Computed values

Formula	System	Functional	Calculated energy band gap [eV]
B2 MgAu	biaxially strained by +1.5% in the (111) plane	revPBE+D3(BJ)	0.00